{"compound": "Sc2HfWOs4", "space_group": "#166", "method": "r2SCAN", "rigidity modulus [GPa]": 128, "E [GPa]": 326}
{"compound": "PdO (palladium(II) oxide)", "space_group": "#225", "method": "r2SCAN", "rigidity modulus [GPa]": 51, "E [GPa]": 139}
{"compound": "In12Ga11Si2P23", "space_group": "Pm", "method": "r2SCAN", "rigidity modulus [GPa]": 43, "E [GPa]": 108}
{"compound": "Zr3W2C4", "space_group": "P-3m1", "method": "r2SCAN", "rigidity modulus [GPa]": 169, "E [GPa]": 419}
{"compound": "SrCo7F16", "space_group": "#225", "method": "r2SCAN+U", "rigidity modulus [GPa]": 36, "E [GPa]": 99}
{"compound": "ordered TiGe0.125Si0.875", "space_group": "#6", "method": "r2SCAN", "rigidity modulus [GPa]": 102, "E [GPa]": 250}
{"compound": "La3RhO7", "space_group": "#63", "method": "r2SCAN", "rigidity modulus [GPa]": 55, "E [GPa]": 143}
{"compound": "Zn2NiFe3O8", "space_group": "#12", "method": "r2SCAN+U", "rigidity modulus [GPa]": 72, "E [GPa]": 191}
{"compound": "MoTeSe", "space_group": "P63mc", "method": "r2SCAN+rVV10", "rigidity modulus [GPa]": 33, "E [GPa]": 80}
{"compound": "Hf3N2", "space_group": "#71", "method": "r2SCAN", "rigidity modulus [GPa]": 114, "E [GPa]": 290}
{"compound": "Ta4Ir2N", "space_group": "#227", "method": "r2SCAN", "rigidity modulus [GPa]": 81, "E [GPa]": 223}
{"compound": "LiBa2BiSe", "space_group": "#194", "method": "r2SCAN", "rigidity modulus [GPa]": 23, "E [GPa]": 56}
{"compound": "Ba2MgMoO6", "space_group": "Fm-3m", "method": "r2SCAN", "rigidity modulus [GPa]": 82, "E [GPa]": 204}
{"compound": "LaRh6GeAs3", "space_group": "#187", "method": "r2SCAN", "rigidity modulus [GPa]": 65, "E [GPa]": 176}
{"compound": "Ni2W(CN)8", "space_group": "#140", "method": "r2SCAN", "rigidity modulus [GPa]": 18, "E [GPa]": 47}
{"compound": "CaGe3", "space_group": "#63", "method": "r2SCAN", "rigidity modulus [GPa]": 36, "E [GPa]": 89}